DFT results

Calculations on MnPtTe (R3m, no. 160) (-1.5% uniaxial strain along [1-100]) with r2SCAN yield a theoretical band-gap energy of 0.00 eV.
With HSE06, we obtain for InAlAs2 (P3m1) (-1% biaxial strain in the (11-20) plane) a theoretical band-gap energy of 1.45 eV.
Calculations on Cu<sub>2</sub>NbO<sub>6</sub>V (R3, no. 146) (-4.5% uniaxial strain along [0001]) with HSE06 yield a theoretical band-gap energy of 1.80 eV.
With HSEsol, we obtain for AlGaLa<sub>4</sub>Ru<sub>4</sub> (C2, no. 5) a theoretical band-gap energy of 0.00 eV.
When Ga2S3 (Cc) is measured, the band gap is 3.2 eV. Calculations on monoclinic Ga<sub>2</sub>S<sub>3</sub> (Cc, no. 9) with r²SCAN0 yield a theoretical band-gap energy of 3.96 eV.
Calculations on Ge<sub>2</sub>H<sub>2</sub>S<sub>3</sub> (R-3, no. 148) (-1.5% biaxial strain in the (0001) plane) with MN12-SX yield a theoretical band-gap energy of 3.17 eV.
With vdW-DF2, we obtain for FeNi<sub>2</sub>O<sub>6</sub>Rh (R3, no. 146) (R3 order with 75% unlike pairs) (remark: doubtful) a theoretical band-gap energy of 0.00 eV.
Calculations on InAl7N2Sb6 (Pmm2) with LDA yield a theoretical band-gap energy of 0.00 eV.
When unstrained HfRh (phase not stated) is measured, the band gap is 0 eV (a metal, no gap). With r2SCAN, we obtain for HfRh (Pmma, no. 51) (on the lattice of NbRh) a theoretical band-gap energy of 0.00 eV.
Calculations on ZrTaSi (P-62m) with HSE06 yield a theoretical band-gap energy of 0.00 eV.
Calculations on C<sub>28</sub>H<sub>30</sub>O<sub>2</sub>S<sub>2</sub> (P-1, no. 2) with rVV10 yield a theoretical band-gap energy of 0.62 eV.
Calculations on CdHg<sub>2</sub>S<sub>6</sub>Zn<sub>3</sub> (P1, no. 1) with r2SCAN yield a theoretical band-gap energy of 1.34 eV.
Experiment gives unstrained AgCd2GaSe4 (phase not stated) a band gap of 1.74 eV (77 K, approximate value). With HSE06, we obtain for AgCd<sub>2</sub>GaSe<sub>4</sub> (Cm, no. 8) (-1% biaxial strain in the (010) plane) a theoretical band-gap energy of 0.70 eV.
With optPBE-vdW, we obtain for AsLa<sub>2</sub>N (P4/nmm, no. 129) a theoretical band-gap energy of 0.00 eV.
With rMS-RPBEl, we obtain for Mn2Co3Si (P-3m1) a theoretical band-gap energy of 0.00 eV.
Calculations on In<sub>5</sub>S<sub>4</sub>Si (I4/m, no. 87) (on the lattice of Sc5SiS4) with HISS yield a theoretical band-gap energy of 0.00 eV.